Computed values

With PET-MAD-S 1.6 (machine-learned potential), we obtain for RaPtBr5Cl (Cm) a mean atomic volume of 31.7 A^3/atom.
With SevenNet-l3i5 (machine-learned potential), we obtain for F6TaTl(001) surface (Fm-3m, No. 225) (9.4 Å thick) an E_surf of 0.10 J/m².
Calculations on a silver atom occupying a gold lattice site (Ag_Au) in Au2Ga2Zn (P63/mmc, No. 194) (1/12 substitution) with HSE06 yield an energy of substitution of 0.76 eV.
Calculations on Bi substituting for Si (9-fold site) in ScRuSi (P-62m) (1 in 9) with rMS-RPBEl (remark: doubtful: it includes the strain energy of another functional's geometry) yield an energy of substitution of 1.65 eV.
Calculations on HfNb2Si2Zr(100) surface (I4mm, No. 107) (5.7 Å thick) with vdW-DF3-opt1 (remark: doubtful: it includes the strain energy of another functional's geometry) yield an E_surf of 2.59 J/m².
With r²SCAN+D4, we obtain for LaBiO2Se (P21/m) a calculated band gap E_g of 2.67 eV.
With r²SCAN, we obtain for SbSc4Te3 (C2/m, No. 12) an electronic density of states near the Fermi level (within about 0.4 eV) of 0.685 states/eV per atom.
Calculations on Ta4W5 (I4/mmm) with PET-OMAD-S (machine-learned potential) yield an isotropic shear modulus μ (Hill approximation) of 79.73 GPa, a Hill-averaged Young's modulus of 215.2 GPa, a C11 of 339.7 GPa, a C12 of 189.5 GPa, a C13 of 182.5 GPa and a C33 of 354.7 GPa.
Calculations on the (11-20) surface of MgZn3S3Se (P3m1) (3.9 Å film) with LDA yield an electron affinity (EA) of 3.40 eV.
With HSE06, we obtain for a copper atom occupying an aluminum lattice site (Cu_Al) (next to 3 C) in Al6C3N2 (R-3m, No. 166) (16.7% Cu-doped) a calculated highest occupied to lowest unoccupied eigenvalue gap of 0.000 eV.
Calculations on AsBiGa4P2 (P-42m, No. 111) with HSE06 yield a mean atomic volume of 23.5 A^3/atom.
Calculations on a hafnium atom occupying a manganese lattice site (Hf_Mn) in Ga4Mn (R-3m, No. 166) (1/6 substitution) with PBEsol yield an electronic density of states near the Fermi level (within about 0.4 eV) of 0.337 states/eV per atom, a spin polarization near the Fermi level of 10.30 %, a total spin moment m_s of the cell of 0.765 μ_B and a largest local magnetic moment (spin contribution) of 0.611 μ_B.